Compound, Space group, Case, Functional, Remark, Result
"a-InGaZnO₄ (low density, 5.24 g/cc)", -, "O atom (bonded to 1 In and 2 Ga at 1.83 to 2.17 Å), melt-quench model no. 3, without defects", LAK on r2SCAN geometries, "such values missed their lab check; a learned potential made the glass; the sign means little, as η is near 1", nuclear quadrupole coupling constant C_Q of ¹⁷O 4.63 MHz
Cu(C₂H₅)(ads) → Cu(C₂H₄)(ads) + H(ads) on the Cu(111) surface, -, -, rev-vdW-DF2, this method puts whole depositions too far uphill, ΔrE for separately adsorbed species -0.14 eV
clean Ta(110) surface, -, "O atom (bonded to H and C, and to 2 Ta of the surface) of intact adsorbed MeOH, surface coverage 0.81 nm⁻²", PBEsol ΔSCF on r2SCAN+rVV10 geometries, "at best metastable, as a reacted form is lower", binding energy Eb of the oxygen 1s level with respect to the Fermi energy after calibration to one experimental line 533.87 eV
low quartz (O₂Si), -, "Fe incorporated on the Si sublattice (Fe_Si), spin-polarized, total moment 4 μB at charge state 0 and 5 μB at charge state -1, not the lowest-energy structure but a metastable one at charge state -1", DD-r2SCAN, "the carrier changes its orbital on the way; such barriers missed their lab check, and real ones can be far lower", Marcus barrier for hole capture in charge state -1 0.63 eV
antiparallel bilayer of WS2 midway between AbA BaB and AbA CbC stacking, -, "stacking sequence read from the bottom up, capital letters denote anions", rev-vdW-DF2 in Quantum ESPRESSO on VASP's geometries, not checked against measurements; sensitive to the choice of valence shells, energy relative to AbA BaB stacking 21.40 meV per unit cell
gaseous Hf(O)H, -, name: hydridooxohafnium, ωB97X-D3(BJ), -, zero-point energy 0.197 eV
C-type O₃Y₂, -, "Ir incorporated on the Y sublattice (Ir_Y), site 8a, first coordination shell 6 × O, average site–O distance 2.28 Å", r2SCAN with HSE06 band edges, -, maximum stable charge state 3 e; q_min (lowest stable charge state) -2 e
"Gd,F-codoped polar orthorhombic ZrO₂ (Pca2₁) with Gd on 6.25% of cation sites and F on 3.12% of anion sites", -, "mechanically free, single SQS configuration Zr₃₀Gd₂O₆₂F₂, uniform polarization flip, spacer layers turn polar and polar layers turn into spacers", DFT-r2SCAN, the same calculation in r2SCAN+rVV10 missed its lab check; real films switch at far lower fields, "theoretical intrinsic coercivity from the steepest slope of the polarization-reversal path, forward 8.8 MV/cm; ideal coercive field from the steepest point of the switching energy profile, backward 4.9 MV/cm"
Nb, Im3̄m, "silicon replacing niobium at the pure edge (1/2)⟨111⟩ dislocation, b = 1/2⟨111⟩, ξ ∥ ⟨112⟩, (110) glide plane, defect repeated periodically every 8.0 Å along the line", DFT-PBEsol, -, "nearest-neighbor distance of Si in the bulk 2.81 Å; q_Löwdin(Si), bulk -0.37 e"
Au₄KSn₆, Fddd, "crystal structure from r²SCAN, cell edges a, b, c in order of increasing length", LAK, -, mean Fermi velocity vF 7.44 ×10⁵ m/s
elementary step AlHCl₂* → AlCl₂* + H* at the Al/Ni-terminated (110) surface of NiAl, -, -, RPBE//rev-vdW-DF2, this method puts whole depositions too far uphill, ΔrE for separately adsorbed species -0.13 eV
AsGa, F4̄3m, "(110) antiphase domain boundary with a lateral shift, after shear displacement parallel to the boundary plane, starting from the ideal structure", DFT-r2SCAN, not checked against measurements, planar fault energy 700 mJ/m²
Pt₂Si, I4/mmm, Si interstitial (Siᵢ), PBEsol + dilute-defect thermodynamics, not checked against measurements, effective E_f of the defect in stoichiometric material at low T 2.78 eV
reaction Ru(tmm)(CO)3* → Ru(CH2C(CH)CH2)(CO)3* + H* on Ru(0001), -, tmm: trimethylenemethane, rev-vdW-DF2, this method missed its lab check, "ETS − EIS, with the adsorbed reactant as initial state 0.36 eV; apparent activation energy relative to the gas-phase reactant -3.04 eV"
gaseous Hf(vinyl)4, -, name: tetravinylhafnium, ωB97M-V//ωB97X-D3(BJ), -, E(cation//rearranged cation) − E(cation//neutral) -4.00 eV
"OH-covered monoclinic HfO₂(1̄11) (2.3 terminal OH nm⁻², 2.3 bridging OH nm⁻²)", -, "band of the bend of OH bonded to two Hf (the higher in wavenumber of 2 such; one mode per cell) at the reacting site before the step OH* + CF3COOH → O2CCF3* + H2O, cell area 1.3 nm²", rev-vdW-DF2, not checked against measurements, infrared band strength per cell for out-of-plane polarisation 0.2 km/mol